formula, space group, case, method, remark, result
Ba10CuB5N12, C2/m, neutral Ba vacancy, r2SCAN+rVV10, unsure, vacancy-induced Δμ_tot 0.00 μ_B
Sm4CdZnPd2O12, P-1, -, DD-r2SCANH, 4f levels left out, DD-r2SCANH minimum direct gap minus fundamental gap 0.00 eV
(10-14)-oriented WPN surface, P63mc, -, r2SCAN, may be polar, surface energy 2.25 J m-2
(110)-oriented BaSrCaH4Cl2 surface, I4mm, -, r2SCAN, -, surface energy 0.45 J m-2